[PBEsol ΔSCF on r²SCAN+rVV10 geometries] bare (0001) surface of α-Al₂O₃, surface Al atom (bonded to 3 O, and to Cl of the adsorbate; 0.5 Å above the adsorbate-free surface's top heavy atom) beside reacted SiMeCl3 (split into CH3Cl2Si (on Al and O) and Cl (on Al)), coverage 0.73 per nm² (remark: its lab check passed, but had no case like this; other products may be lower): ΔEB(Al 2p3/2) relative to the substrate line = -0.67 eV
[ωB97X-D3(BJ)] gaseous RhCp(CO): molecular dipole moment = 2.07 D
[HSE06 on r²SCAN geometries] amorphous indium gallium zinc oxide with an atomic ratio of In:Ga:Zn = 10:1:1, H atom (neighbours In at 1.84 Å (which has 4 O), In at 2.05 Å (6 O); nearest O at 2.36 and 2.69 Å) at an O vacancy holding one H (charge +1; as H on metal; the missing O was bonded to 4 In; nearest metals In at 2.1 Å, In at 2.2 Å, In at 2.3 Å, In at 2.6 Å and In at 3.5 Å) (remark: such values missed their lab check, which had only other elements; a learned potential made the glass): ²H quadrupole coupling constant C_Q = 0.061 MHz, asymmetry ηQ of the quadrupole coupling tensor = 0.16
[r²SCAN on r²SCAN+rVV10 geometries] bare a-InGaZnO₄, surface O atom (bonded to Ga, Zn and In, and to Mo of the adsorbate; 1.9 Å below the adsorbate-free surface's top heavy atom) beside intact adsorbed MoO2Cl2, coverage 0.86 per nm² (remark: one small patch, and a learned potential made the glass; partly dissociated, with a bond stretched by over 18%; at best metastable, as a reacted form is lower): Bader effective charge of oxygen in the ground state = -1.31 e, Bader charge on O in the core-hole state, including the charge of the hole = -0.82 e